AlY2Si2 in Immm, No. 71, +1% isotropic strain within the (001) plane / HSE06 / theoretical energy gap 0.00 eV
GaScN2 in P4/nmm, No. 129, lattice fixed to that of ScAlN2 / rSCAN / theoretical minimum direct band gap 0.730 eV
In3Hg2Na3Te8 in P-4, No. 81 / HSE06 / theoretical minimum direct band gap 1.255 eV / directionally averaged hole effective mass (harmonic mean) 0.360 m₀
AgCd3Nb5Ta in Amm2, No. 38 / PET-MAD-S 1.6 (machine-learned potential) / v_t (polycrystal) 2.175 km/s / Θ_D (elastic) 273.6 K